{"formula": "As2TeSe2", "sg": "C2/m, #12", "case": "for T = 300 K", "xc": "r2SCAN+rVV10", "lattice thermal conductivity within one 100 nm grain (a) [W/(m K)]": 0.44, "lattice thermal conductivity within one 100 nm grain (b) [W/(m K)]": 2.4, "lattice thermal conductivity within one 100 nm grain (c) [W/(m K)]": 0.67}